Q: What does r²SCAN give for SnCu2O4 (#121)?
A: The average DOS within approximately ±0.2 eV of the Fermi level is 0.321 states/eV per atom.